Simulation summary

When monoclinic Pb2CGe [Cm] is calculated with PBEsol, the shortest C–neighbor distance in the first coordination shell is 2.243 angstrom and the distance from C to its farthest first-shell neighbor is 2.341 angstrom.
When monoclinic W5Mo2C7 [Cm] is calculated with r2SCAN, the shortest C–neighbor distance in the first coordination shell is 2.188 angstrom and the distance from C to its farthest first-shell neighbor is 2.204 angstrom.